Simulation summary

## decomposition of *HCOOH to *HCO and *OH on CH2CHCH2-modified Ir(211) (CH2CHCH2 coverage 1.8 nm⁻²), cell cross-section 1.09 nm^2
RPBE//rev-vdW-DF2 results
remark: not checked against measurements
reaction energy with each species adsorbed separately: -0.73 eV